C3 Si2 Ti1 in #156 by GGA-PBE -> electron band mass 0.73 mₑ
Hf1 O4 Ti1 in #115 by GGA-PBE (remark: without LO-TO splitting) -> highest optical phonon frequency at Γ 686 1/cm